Computed values

With r²SCAN, we obtain for an Au dopant on a Zn site in zinc-blende ZnSe (in the q = -1 charge state) (remark: such values missed their lab check, which had only other elements) a mean initial-state Se 3d binding energy shift of 4 atoms at 2.6 Å from the defect centre, relative to the pristine crystal of -0.59 eV and a mean initial-state Zn 2p binding energy shift of 11 atoms at 4.0 Å from the defect centre, relative to the pristine crystal of -0.40 eV.